First-principles data

[r2SCAN+rVV10] Ti2Zn2In [Cmmm]: crystallographic density D_x = 6.95 g/cm3, decomposition energy ΔE_d (compound minus competing phases) = 39 meV/atom, cohesive energy = 3.42 eV atom⁻¹, density of states at the Fermi level = 0.55 per eV per atom